At the r2SCAN level, Tm3B5O12 (Pmna) shows a theoretical density of 6.91 g/cm^3 and an energy relative to competing phases of 5 meV atom⁻¹.
According to r2SCAN, Mg₃AsN (Pnma, No. 62) has a calculated min. direct gap of 2.04 eV.
At the r2SCAN level, HfVGe(114) (I4/mmm, No. 139) shows an E_vac − EF of 3.99 eV.
According to r2SCAN, YWN2 (P-1) has an E_form of -1.07 eV per atom.
According to r2SCAN, a (010)-oriented surface of Nb₂C (diniobium carbide) (Pbcn, No. 60) has a surface energy σ of 3.06 J m-2.
According to r2SCAN's bands with HSE06's correction to the gap (with spin-orbit coupling), Sr₃Ga₂As₄ (C2/c, No. 15) (temperature: 600, carriers: holes, doping: 19) has a calculated fundamental gap including spin–orbit effects of 1.32 eV.
According to r2SCAN, quasi-harmonic to first order, CrMnSi₂ (P2₁, No. 4) has a direction-averaged linear expansion coefficient αL(300 K) computed with the r2SCAN functional of 8.7 10⁻⁶/K, a mean linear CTE (300–1000 K, r2SCAN) of 9.77 10⁻⁶/K, a mode-averaged Grüneisen parameter at 300 K calculated with the r²SCAN functional of 1.62 and a thermal pressure coefficient αK_T at 300 K calculated with r²SCAN of 4.82 MPa/K.
At the r2SCAN level, Ca₄RhIn (P1̄, No. 2) (treated as non-magnetic) shows a mean atomic volume of 29.7 Å³ per atom.
According to a photodiode's simulation (drift-diffusion, with HSE06's gap and AMSET on r2SCAN's bands), orthorhombic LaInO3 (Pnma) has a photodiode cut-off frequency of 3.10 GHz, a bandwidth-efficiency product of 0.27 GHz, a saturation photocurrent density of 1742.9 A/cm² and a photodiode quantum efficiency (QE) at 266 nm of 9 %.
At the r2SCAN level, Sc₆CoRu₅ (Immm, No. 71) shows an E_form of -0.52 eV per atom.
According to r2SCAN+rVV10, Sr5Bi3N (I4/mcm) has a bulk modulus B of 31 GPa.
According to r2SCAN+rVV10, aragonite-type neodymium orthoborate has a theoretical density of 5.81 g/cm^3 and an energy relative to competing phases of -83 meV atom⁻¹.
At the r2SCAN level, MgHg₄Te₅ (I4̄m2, No. 119) shows a calculated band gap of 0.08 eV.
At the r2SCAN+U level, La₂FeGaO₆ (P2₁/c, No. 14) shows a G-modulus of 86 GPa and a Young's modulus (Y) of 223 GPa.
At the r2SCAN level, ZnAl₂Te₄ (zinc aluminum telluride) (I4̄, No. 82) shows a lattice contribution to the thermal conductivity at 300 K, maximized over direction (Boltzmann equation, r2SCAN functional) of 6.58 W m⁻¹ K⁻¹.
At the r2SCAN level, Sc₃ZnC (Pm3̄m, No. 221) shows a net magnetization of 0.18 μB per atom.
At the a calculation of effective masses (r2SCAN on HSE06's structure, without spin-orbit coupling) level, Ba₅Ta₄O₁₅ (P3̄m1, No. 164) shows an average effective mass of holes of 3.81 m₀, a hole effective mass in the lightest direction of 3.01 m₀, a hole effective mass in the heaviest direction of 8.21 m₀, a hole DOS mass of 3.75 m₀, a separation ΔE between the top valence band and the next lower band at the hole band edge of 0.05 eV and a closest approach in energy of the top valence band to the next lower band around the VBM of 0.00 eV.
At the r2SCAN+U level, SrV₂(P₂O₇)₂ (P1̄, No. 2) shows a G-modulus of 40 GPa and a Young's modulus (Y) of 101 GPa.
According to r2SCAN, TiNb₄Mo₃ (P4/mmm, No. 123) has a mean atomic volume of 16.8 Å³ per atom.
According to phonons at Γ and the response to a field (r2SCAN+rVV10), Cd4Te3Se (P-43m) has a total (electronic + ionic) dielectric constant passed to AMSET of 10.5 and an effective polar-mode energy Epo of 22 meV.
At the r2SCAN+rVV10 level, NaGdBi (I4/mmm, No. 139) shows a calculated band gap of 0.00 eV.
At the r2SCAN level, TaV₄Tc₃ (Im3̄m, No. 229) shows a G-modulus of 112 GPa and a Young's modulus (Y) of 292 GPa.
At the DD-r2SCANH with spin-orbit coupling level, TiNbSbO₆ (P1̄, No. 2) shows a DD-r²SCANH direct–fundamental gap difference Eg,dir − Eg of 0.00 eV.
At the rev-vdW-DF2 level, hexagonal Bi₂Ge₂Te₅ shows a mean atomic volume of 31.2 Å³ per atom.